DFT results

amorphous Ga-Zn oxide (Ga:Zn = 1:5), Zn atom (bonded to 4 O at 1.96 to 2.14 Å), defect-free, quenched sample 7 by r²SCAN with semicore states (remark: such values missed their lab check; a learned potential made the glass; the sign means little, as η is near 1) -> C_Q (e²qQ/h) of ⁶⁷Zn 23.0 MHz
amorphous In-Zn oxide (In:Zn = 1:2), Zn atom (bonded to 3 O and 1 H; to 4 O without the defect; 1.71 Å from the defect) at an O vacancy holding one H (charge +1; as H on metal; the missing O was bonded to 1 In and 3 Zn; nearest metals Zn at 1.7 Å, Zn at 2.0 Å, Zn at 2.3 Å, In at 2.8 Å and In at 3.1 Å) by r2SCAN meta-GGA (remark: such values missed their lab check; a learned potential made the glass; includes a lasting rearrangement of the glass) -> C_Q (e²qQ/h) of ⁶⁷Zn 14.3 MHz, asymmetry parameter of the nuclear quadrupole interaction 0.75
amorphous ternary oxide containing indium and zinc in a mole ratio of 1 to 5, Zn atom (bonded to 4 O; 2.83 Å from the defect) at an O vacancy holding one H (charge +1; as H on metal; the missing O was bonded to 2 In and 1 Zn; nearest metals Zn at 2.0 Å, In at 2.1 Å, In at 2.5 Å, Zn at 2.8 Å and Zn at 3.2 Å) by LAK on r²SCAN geometries (remark: such values missed their lab check; a learned potential made the glass) -> C_Q (e²qQ/h) of ⁶⁷Zn 15.1 MHz
amorphous ternary oxide containing indium and zinc in a mole ratio of 1 to 3, Zn atom (bonded to 4 O; 2.96 Å from the defect) at an O vacancy (charge 0; the missing O was bonded to 1 In and 3 Zn; nearest metals Zn at 1.5 Å, Zn at 1.5 Å, In at 2.1 Å, Zn at 2.5 Å and Zn at 3.0 Å) by HSE06 on r²SCAN geometries (remark: such values missed their lab check; a learned potential made the glass; it may ionize in a larger cell) -> C_Q (e²qQ/h) of ⁶⁷Zn 32.0 MHz
amorphous InGaZnO_x (In/Ga/Zn molar ratio 1/3/6), Zn atom (bonded to 4 O at 1.92 to 2.02 Å), defect-free, quenched sample 7 by r²SCAN with semicore states (remark: such values missed their lab check; a learned potential made the glass) -> C_Q (e²qQ/h) of ⁶⁷Zn 9.5 MHz
amorphous InGaZnO_x (In/Ga/Zn molar ratio 2/1/3), Zn atom (bonded to 5 O at 1.95 to 2.50 Å), defect-free, quenched sample 4 by r²SCAN with semicore states (remark: such values missed their lab check; a learned potential made the glass) -> C_Q (e²qQ/h) of ⁶⁷Zn 17.7 MHz
amorphous ternary oxide containing gallium and zinc in a mole ratio of 1 to 2, Zn atom (bonded to 4 O at 1.86 to 2.13 Å), defect-free, quenched sample 3 by LAK on r²SCAN geometries (remark: such values missed their lab check; a learned potential made the glass) -> C_Q (e²qQ/h) of ⁶⁷Zn -30.9 MHz
amorphous ternary oxide containing gallium and zinc in a mole ratio of 1 to 1, Zn atom (bonded to 4 O; 2.44 Å from the defect) at interstitial H (charge -1; as a hydroxyl; nearest metals Zn at 2.4 Å, Zn at 2.4 Å, Zn at 2.5 Å, Zn at 2.6 Å and Ga at 2.7 Å) by HSE06 on r²SCAN geometries (remark: such values missed their lab check; a learned potential made the glass; metals trap two of the electrons; includes a lasting rearrangement of the glass) -> C_Q (e²qQ/h) of ⁶⁷Zn -17.4 MHz
amorphous ternary oxide containing indium and zinc in a mole ratio of 2 to 1, Zn atom (bonded to 4 O at 1.90 to 2.11 Å), defect-free, quenched sample 7 by r²SCAN with semicore states (remark: such values missed their lab check; a learned potential made the glass; the sign means little, as η is near 1) -> C_Q (e²qQ/h) of ⁶⁷Zn 22.7 MHz
amorphous ternary oxide containing gallium and zinc in a mole ratio of 5 to 1, Zn atom (bonded to 4 O at 1.92 to 2.13 Å), defect-free, quenched sample 6 by LAK on r²SCAN geometries (remark: such values missed their lab check; a learned potential made the glass) -> C_Q (e²qQ/h) of ⁶⁷Zn 23.9 MHz
amorphous ternary oxide containing indium and zinc in a mole ratio of 1 to 1, Zn atom (bonded to 4 O; 2.30 Å from the defect) at interstitial H (charge -1; as a hydroxyl; nearest metals Zn at 2.3 Å, In at 2.5 Å, Zn at 2.5 Å, Zn at 2.7 Å and In at 3.0 Å) by HSE06 on r²SCAN geometries (remark: such values missed their lab check; a learned potential made the glass; it may ionize in a larger cell; metals trap two of the electrons, and in HSE06 such forms are almost never as stable as charge +1; includes a lasting rearrangement of the glass) -> C_Q (e²qQ/h) of ⁶⁷Zn -24.3 MHz